First-principles data

Task: estimate the PET-OMAD-S (machine-learned potential) result for MoTi3Si2Ge2 (space group Pmm2).
Answer: V/N 15 A^3/atom

Q: What does DFT (PBE) give for Ag2PdSn (space group Pm) ([100] axis strained uniaxially by -0.8%)?
A: The V/N is 18 A^3/atom.

Task: estimate the DFT (r2SCAN) result for VRu2IrO8 (space group Imm2) (under 10 GPa).
Answer: V/N 10 A^3/atom

Q: What does DFT (PBEsol) give for In3Ga3PAs5 (space group Pmm2) (+1.5% uniaxial strain along [001])?
A: The V/N is 25 A^3/atom.